r²SCAN gives an H atom (neighbours Ga at 1.64 Å (which has 3 O), Zn at 1.86 Å (3 O); nearest O at 2.52 and 2.71 Å) at an O vacancy holding one H (charge +1; as H on metal; the missing O was bonded to 1 Ga and 3 Zn; nearest metals Ga at 1.8 Å, Zn at 2.1 Å, Zn at 2.3 Å, Zn at 2.8 Å and Zn at 2.9 Å) in amorphous InGaZnO4 (cooled at 270 K/ps) (remark: such values missed their lab check, which had only other elements; a learned potential made the glass) a quadrupole coupling C_Q of ²H of 0.059 MHz and a field-gradient asymmetry η of 0.42.